First-principles data

| compound | symmetry | method | G_VRH [GPa] | modulus of elasticity (Hill average) [GPa] | C11 [GPa] | C12 [GPa] | C44 [GPa] | expt. |
|---|---|---|---|---|---|---|---|---|
| rock-salt FRb | Fm-3m, no. 225 | PBE | 13.29 | 33.89 | 50.14 | 12.67 | 10.53 | shear modulus 12.7 GPa, Young's modulus 33.35 GPa (NaCl structure, polycrystal, 298 K, Voigt-Reuss-Hill average of single-crystal constants, from single-crystal elastic constants), C11 55.09 GPa (NaCl type, single crystal, 300 K, adiabatic), C12 12.55 GPa (NaCl structure, single crystal, adiabatic, extrapolated to 0 K), C44 9.3 GPa (NaCl type, single crystal, 298 K) |